DFT results

| compound | space group | functional | remark | bulk modulus [GPa] |
|---|---|---|---|---|
| monoclinic HgMg5O6 | P2/m, monoclinic | PET-OMat-S (machine-learned potential) | - | 141 |
| tetragonal Bi3Hf2Cu | P-4m2, tetragonal | PET-OMat-S (machine-learned potential) | - | 80 |
| orthorhombic W4C3 | Cmmm, orthorhombic | PBEsol | - | 380 |
| hexagonal AlIrY | P-62m, hexagonal | HSEsol | - | 135 |
| cubic La2BaS4 | Fd-3m, cubic | PBEsol | - | 50 |
| rhombohedral NbLa2NaO6 | R3, rhombohedral | MACE-MPA-0 (machine-learned potential) | - | 59 |
| NaCaAsO4 | I-4 | SevenNet-0 (machine-learned potential) | - | 37 |
| hexagonal Pt5Cr | P-62m, hexagonal | PBEsol | not the ground state | 260 |